r2SCAN+rVV10 run on Cs2RbSr2Cl7 (I4/mmm) finished: distance to the next valence band = 0.00 eV
r2SCAN+rVV10 run on monoclinic C24H10N2Na2O18Zn4 (C2/m, no. 12) finished: distance to the next valence band = 0.00 eV
r²SCAN run on cubic Be4Na10O17Si4 (P-43m, no. 215) finished: distance to the next valence band = 0.35 eV
r2SCAN+rVV10 run on rhombohedral thallium(III) bromide (R-3, no. 148) finished: distance to the next valence band = 0.00 eV